First-principles data

* amorphous SiO2 with 4.1 OH per nm², reaction HexSH → C6H13S* + H* (by S-H scission, opening one of the surface's Si-O bonds; HexSH = hexanethiol), 1.45 nm² cell: r2SCAN+rVV10 (remark: one patch of a glass that a learned potential made; the saddle covers only part of the step; the slab has a lower form) Bader charge of the reacting Si atom at the transition state 3.25 e, Bader charge of the reacting O atom at the transition state -1.56 e, Bader charge of the reacting S atom at the transition state -0.62 e, Bader charge of the reacting H atom at the transition state 0.48 e